According to DFT (r2SCAN), Ge6 Nb2 Ti1 (C222) has a bulk modulus of 146 GPa.
According to DFT (r2SCAN), Mo1 Pd1 Rh1 (I4mm) has a bulk modulus of 235 GPa.
According to DFT (r2SCAN), Ga1 Pt1 Zr1 (P-62c) has a bulk modulus of 170 GPa.
According to DFT (r2SCAN), Bi2 F2 O1 Sr2 Ti2 (I4/mmm) has a bulk modulus of 68 GPa.
According to DFT (r2SCAN), Er2 S5 Zr1 (Pnma) has a bulk modulus of 93 GPa.
At the DFT (r2SCAN) level, SrCa2Ni (C2/m) shows a bulk modulus of 21 GPa.
At the DFT (r2SCAN) level, Sc6ZnAl3 (P21/m) shows a bulk modulus of 74 GPa.
According to DFT (r2SCAN), SrSn(PO4)2 (C2/c) has a bulk modulus of 74 GPa.
According to r²SCAN+rVV10, Ba1 Sr1 Zn1 (P4/nmm) has a bulk modulus of 18 GPa.
According to DFT (r2SCAN), La1 Sc3 Se6 (P21/m) has a bulk modulus of 67 GPa.
At the DFT (r2SCAN) level, Ag1 Au3 Ca2 Ga4 (P-4m2) shows a bulk modulus of 82 GPa.
According to DFT (r2SCAN), Ga2 Mg1 Sc2 (P4/mbm) has a bulk modulus of 76 GPa.
At the DFT (r2SCAN) level, Sc6FeSn2 (P-62m) shows a bulk modulus of 72 GPa.
According to DFT (r2SCAN), HfTi2Si2 (P4/mbm) has a bulk modulus of 148 GPa.
At the r²SCAN+rVV10 level, Hg1 Rb6 S4 (P63mc) shows a bulk modulus of 23 GPa.
At the DFT (r2SCAN) level, As2 Cu1 O7 Sc1 (C2) shows a bulk modulus of 115 GPa.